DFT results

Al2HgNb2Si2Zn2 (Amm2, No. 38) by r²SCAN -> E_f -0.28 eV per atom